Computed values

We ran vdW-DF2 on Li2SiF6 in P-31m (remark: without LO-TO splitting) and found that its top optical phonon is 638 cm⁻¹.
When CdMgTe₅Zn₃ in Imm2 is calculated with r2SCAN, the hole mass (harmonic mean over directions) is 0.318 m_e.
When YGaAl2 in P4/mmm is calculated with MACE-MPA-0 (machine-learned potential), the volume is 19.4 Å³ per atom.
We ran PBEsol on AlGa₃O₁₀Sr₄ in Fmm2 (remark: doubtful) and found that its hole mass (harmonic mean over directions) is 1.441 m_e.
When HfK₂NbO₆ in Fm3̄m is calculated with PET-OMAD-S (machine-learned potential), the volume is 13.4 Å³ per atom.
When GaIn₄Sc₆Sn in I4/mmm is calculated with HSE06, the volume is 21.8 Å³ per atom.
When RbCa3ZnPAs2 in Pmm2 is calculated with PET-OMAD-S (machine-learned potential), the lowest optical phonon at the zone centre (negative if imaginary) is -57.01 cm⁻¹.
We ran r2SCAN on HfN₂STi in I4mm (biaxially strained by -0.5% in the (001) plane) and found that its volume is 18.2 Å³ per atom.